ZrSiO4 (Cmmm), on the lattice of GeSiO4 / GW (G₀W₀@PBE) / computed smallest direct gap 3.340 eV
CsRbPb2I6 (P4/mmm), at 4.5 GPa / LAK / computed smallest direct gap 1.096 eV